Crystal  Symmetry  System  Theory  Result  measured
tetragonal YOF  P4/nmm  -  PBEsol  crystal density 5.226 g/cm³; avg. NN distance rNN 2.304 Å; cell length a 3.811 Å; c-axis length 5.422 Å; mean bond length between the Y site and its 8 nearest neighbours 2.345 Å  a = 3.938, c = 5.47 Å (γ, PbFCl type); YOF (phase not stated): density = 5.18 g/cm³
Ti3V3C4  P3m1  -  PBEsol  crystal density 5.156 g/cm³; avg. NN distance rNN 2.036 Å; cell length a 2.981 Å; c-axis length 14.41 Å; d_avg (V site to first-shell neighbours) 2.073 Å  -
quaternary Heusler CrFeCoGe  F-43m  +1.6% biaxial strain in the (001) plane  PBEsol  crystal density 8.828 g/cm³; avg. NN distance rNN 2.446 Å; minimum first-shell distance around Co 2.446 Å; distance from cobalt to the furthest atom in its first coordination sphere 2.446 Å; out-of-plane strain normal to (001) -2.573 %  -
lead mercury zinc sulfide Pb₃HgZn₃S₇  R3m  -  HSE06  crystal density 5.550 g/cm³; avg. NN distance rNN 2.504 Å; cell length a 3.991 Å; c-axis length 80.86 Å; mean bond length between the Pb site and its 4 nearest neighbours 2.859 Å  -